First-principles data

WTeO6 (Pmma, No. 51) was studied in PBEsol, where its D(E) averaged from about 0.4 eV below to about 0.4 eV above EF equals 0.070 states/eV per atom.
Within revPBE, WGe2SiO8 (Cmm2) is found to have a D(E) averaged from about 0.4 eV below to about 0.4 eV above EF of 0.240 states/eV per atom.
Within r2SCAN, CuMn2S4 (Fd-3m, No. 227) (under 1.5 GPa pressure) is found to have a D(E) averaged from about 0.4 eV below to about 0.4 eV above EF of 0.375 states/eV per atom, a spin polarization near the Fermi level of 89.62 % and a maximum atom-resolved spin moment of 3.637 μB.
Sn4S3Te5 (Pm) (on the lattice of W4S3Te5) was studied in vdW-DF-cx, where its D(E) averaged from about 0.4 eV below to about 0.4 eV above EF equals 0.444 states/eV per atom.